Calculated properties

r2SCAN+rVV10 gives a free-standing (100) film of 6 cation layers cut from polar orthorhombic (Pca21) ZrO2 (polar axis c, with 2 × (O replaced by 2 F) on each face per 26 Å² cell) (remark: not checked against measurements) a cation interlayer distance d_1,2, counted from the surface and averaged over the two sides of the slab of 2.662 Å, a cation interlayer distance d_2,3, counted from the surface and averaged over the two sides of the slab of 2.636 Å and a cation interlayer distance d_3,4, counted from the surface and averaged over the two sides of the slab of 2.636 Å.

r2SCAN+rVV10 predicts that a free-standing (011) film of 6 cation layers cut from polar orthorhombic (Pca21) HfO2 (polar axis c, 1×2 cell, with 1 × (O²⁻ added on the positive face and O²⁻ taken off on the negative face) per 74 Å² cell) (remark: not checked against measurements) has an out-of-plane distance between metal-ion layers 1 and 2, numbered from the positively poled face of 1.473 Å, an out-of-plane distance between metal-ion layers 2 and 3, numbered from the positively poled face of 1.904 Å, an out-of-plane distance between metal-ion layers 3 and 4, numbered from the positively poled face of 1.723 Å, an out-of-plane distance between metal-ion layers 4 and 5, numbered from the positively poled face of 1.866 Å and an out-of-plane distance between metal-ion layers 5 and 6, numbered from the positively poled face of 1.590 Å.

r2SCAN+rVV10 gives a free-standing (001) film of 6 cation layers cut from tetragonal (P42/nmc) Hf0.5Zr0.5O2 (indexed on a 3.6 × 3.6 × 5.2 Å cell, Hf and Zr in alternate planes, with 1 × (O replaced by 2 Cl) on each face per 26 Å² cell) (remark: not checked against measurements; the film left that phase as it relaxed, and what it became depends on the search) a cation interlayer distance d_1,2, counted from the surface and averaged over the two sides of the slab of 2.454 Å, a cation interlayer distance d_2,3, counted from the surface and averaged over the two sides of the slab of 2.593 Å and a cation interlayer distance d_3,4, counted from the surface and averaged over the two sides of the slab of 2.595 Å.